Computed values

Ga6PSb5 (Pmm2), In substituting for Ga (site 3 of 4), 1 in 24 by r2SCAN+SOC (remark: doubtful: it includes the strain energy of another functional's geometry) => substitution energy 0.21 eV
c-Hf3N4, copper on the hafnium site, 1 out of 12 by DFT (r2SCAN) (remark: doubtful) => substitution energy 7.84 eV
stannite Cu2CdSiTe4, selenium on the copper site, 1 out of 8 by r2SCAN+D4 (remark: doubtful: it includes the strain energy of another functional's geometry) => substitution energy 1.80 eV
Pt3In7 (Im-3m), Mn substituting for Pt, 1 in 12 by DFT (r2SCAN) => substitution energy 2.07 eV
SbSeCl (R-3m, #166), germanium on the antimony site, 1 out of 8 by HSE06+D3(BJ) (remark: doubtful: it includes the strain energy of another functional's geometry) => substitution energy 0.51 eV
Ti2CrZn (P4/mmm), Mo substituting for Ti, 1 in 16 by r2SCAN+SOC => substitution energy 0.26 eV
Ir2RhGa4 (I4/mmm, #139), cobalt on the rhodium site, 1 out of 4 by hybrid DFT (HSE06) (remark: doubtful: it includes the strain energy of another functional's geometry) => substitution energy 1.86 eV
InGa2As3 (P1), Pb substituting for In, 1 in 6 by PBEsol+D3 (remark: doubtful: it includes the strain energy of another functional's geometry) => substitution energy 1.04 eV
Ag2ZnSiO4 (Pc, #7), arsenic on the zinc site, 1 out of 4 by DFT (r2SCAN) => substitution energy 2.92 eV
ZrNbW4 (F-43m, #216), hafnium on the zirconium site, 1 out of 4 by rev-vdW-DF2 (remark: doubtful: it includes the strain energy of another functional's geometry) => substitution energy -0.16 eV
LaScB2O6 (R-3, #148), barium on the lanthanum site, 1 out of 4 by r2SCAN-L (remark: doubtful: it includes the strain energy of another functional's geometry) => substitution energy 3.96 eV
CsRbZn2P2 (P-3m1, #164), potassium on the cesium site, 1 out of 4 by hybrid DFT (HSE06) (remark: doubtful: it includes the strain energy of another functional's geometry) => substitution energy -0.01 eV
Na3Pt10Si5 (R32, #155), silver on the platinum site (site 1 of 3), 1 out of 20 by DFT-PBEsol => substitution energy 0.49 eV
rock-salt InAs (Fm-3m), Na substituting for In, 1 in 16 by DFT (r2SCAN) (remark: doubtful) => substitution energy -0.17 eV
IrAl3 (Pnma, #62), germanium on the aluminum site (site 1 of 2), 1 out of 24 by MACE-MPA-0 (machine-learned potential) => substitution energy 0.81 eV
Y2BiO2 (I4/mmm, #139), erbium on the yttrium site, 1 out of 10 by DFT (r2SCAN) (remark: doubtful: it includes the strain energy of another functional's geometry) => substitution energy 0.38 eV
ScAuZnIn (F-43m), Ga substituting for Zn, 1 in 8 by PET-MAD-S 1.6 (machine-learned potential) => substitution energy 0.21 eV
YCu2BiO2Se2 (P4mm, #99), bromine on the selenium site (site 1 of 2), 1 out of 8 by DFT (r2SCAN) (remark: doubtful: the cell, or its vacuum, may be too small for this result) => substitution energy 0.83 eV
Ag2TlAlS4 (I-4), Pb substituting for Ag (site 1 of 2), 1 in 8 by DFT (r2SCAN) => substitution energy 0.45 eV
InGa5Al2N8 (P-4m2, #115), carbon on the nitrogen site (next to 1 Al and 3 Ga), 1 out of 16 by MACE-MPA-0 (machine-learned potential) => substitution energy 2.75 eV
AgInSe2 (R-3m, #166), arsenic on the indium site, 1 out of 7 by r2SCAN+rVV10 => substitution energy 1.29 eV
Cu3SbSe4 (I-42m), Ca substituting for Sb, 1 in 4 by MACE-MPA-0 (machine-learned potential) => substitution energy -2.21 eV
Mg2Cd3ZnS6 (P3m1, #156), indium on the cadmium site (site 1 of 3), 1 out of 12 by DFT (r2SCAN) => substitution energy 1.25 eV
Fe2PtNiN (P4/mmm), Ru substituting for Fe, 1 in 12 by BEEF-vdW (remark: doubtful: it includes the strain energy of another functional's geometry) => substitution energy 1.15 eV
Zr2NiGe2 (C2/m), Fe substituting for Ni, 1 in 6 by hybrid DFT (HSE06) (remark: doubtful: it includes the strain energy of another functional's geometry) => substitution energy 2.05 eV
Hf2TaNbGe2 (Immm), Zr substituting for Hf, 1 in 10 by DFT (LDA) (remark: doubtful: it includes the strain energy of another functional's geometry) => substitution energy -0.25 eV
Sr4GaSi3 (Pmm2, #25), arsenic on the silicon site (site 1 of 3), 1 out of 12 by AM05 (remark: doubtful: it includes the strain energy of another functional's geometry) => substitution energy -0.72 eV
Ta3Mn (P4/mmm), Zr substituting for Ta (13-fold site), 1 in 24 by DFT-PBEsol => substitution energy 0.42 eV
Mo3Al2C (P4132), W substituting for Mo, 1 in 12 by PET-OMat-S (machine-learned potential) => substitution energy 0.24 eV
Ta3Mo5 (I4mm, #107), vanadium on the tantalum site (next to 8 Mo and 6 Ta), 1 out of 12 by optPBE-vdW (remark: doubtful: it includes the strain energy of another functional's geometry) => substitution energy 0.25 eV
ZrZn3 (Pm-3m, #221), tantalum on the zirconium site, 1 out of 8 by optB88-vdW (remark: doubtful: it includes the strain energy of another functional's geometry) => substitution energy 0.99 eV
Al8PAs6Sb (Pmm2, #25), tin on the antimony site, 1 out of 4 by hybrid DFT (HSE06) (remark: doubtful: it includes the strain energy of another functional's geometry) => substitution energy 2.03 eV